Computed values

S substituting for Al at the Σ3 (111)[1-10] symmetric tilt grain boundary in IrAl with the CsCl structure (one impurity atom per 0.62 nm²) was studied in PBEsol (remark: not checked against measurements; the fracture surfaces are metastable), where its solute-induced change in the work of separation per solute atom in the Rice-Wang model, solute staying where cleavage leaves it (negative = embrittling) equals -2.04 eV.